| Crystal | Case | Functional | Remark | Initial-state O 1s binding energy relative to the average for oxygen in the defect-free film [eV] | Initial-state oxygen 1s core-electron binding energy minus that of the same atom without the defect [eV] |
|---|---|---|---|---|---|
| low-density amorphous InGaZnO4 (5.53 g/cm³) | O atom (bonded to 3 Ga; 2.50 Å from the defect) at an O vacancy holding one H (charge +1; as H on metal; the missing O was bonded to 3 Ga and 1 Zn; nearest metals Ga at 2.1 Å, Zn at 2.2 Å, Ga at 2.4 Å, Ga at 2.5 Å and Ga at 3.1 Å) | r²SCAN | not checked against measurements; a learned potential made the glass; the structure isn't a minimum in HSE06; without the cell's charged background, about 0.2 eV higher per unit of positive charge; with the core hole its sign may differ | 0.51 | 0.35 |